When VWN2Se2 [P4/mmm] (+3% biaxial strain in the (001) plane, other dimensions held) is calculated with r2SCAN+rVV10 (remark: doubtful: the average over energy may be far from the value at the Fermi level itself, and can even change the other way), the density of states within about 0.2 eV of the Fermi level is 0.408 states/eV per atom and the spin polarisation near the Fermi level is 8.75 %.
When RbAlO2 (rubidium aluminate) [Fd-3m] ((111)-plane biaxial strain: -1.6%) is calculated with DFT-PBEsol, the energy relative to the unstrained cell is 6.053 meV/atom and the mean in-plane stress, positive in tension is -3.603 GPa.
We ran SCAN on AlBP2 [R3m] and found that its calculated band gap is 0.86 eV.
We ran DFT-PBEsol on MgCd2S2Se [P3m1] and found that its lattice constant a is 4.142 Å, its lattice constant c is 10.11 Å, its density is 4.336 g/cm³ and its mean distance to the nearest neighbour is 2.499 Å.
We ran DFT (LDA) on ScHO2 [R-3m] (remark: doubtful: it includes the strain energy of another functional's geometry) and found that its energy of formation is -2.94 eV per atom. In experiments on ScHO2 (orthorhombic), the formation enthalpy is -1093.3 kJ/mol, or -2.8328 eV/atom (298 K).
We ran PET-OMat-S (machine-learned potential) on Ge2Si [I4/mmm] and found that its volume is 19.4 Å³ per atom.
When a free-standing 2D crystal of TiS2 (titanium disulfide) (same cell size and shape as VS2) is calculated with DFT-PBEsol, the calculated band gap is 0.00 eV.
We ran DFT-PBEsol on cubic strontium fluoride [Fm-3m] (ε_biax = +1.6% in the (110) plane, all other strains zero) and found that its mean electron mass is 0.51 electron masses.
We ran PET-OMat-S (machine-learned potential) on Li18Pb5Si3 [P3m1] (remark: without LO-TO splitting) and found that its top optical phonon is 407 cm⁻¹.
When Eu2Bi2O5 [P21/c] is calculated with PBE+U, the volume is 17.8 Å³ per atom.
When GaAlN2 [P3m1] (-2.25% [0001] uniaxial strain) is calculated with DFT-PBE, the volume is 11.1 Å³ per atom.
We ran PET-MAD-S 1.6+D3(BJ) (machine-learned potential) on SrCaZrTiO6 [I-4] (-2% [100] uniaxial strain) and found that its volume is 12.3 Å³ per atom.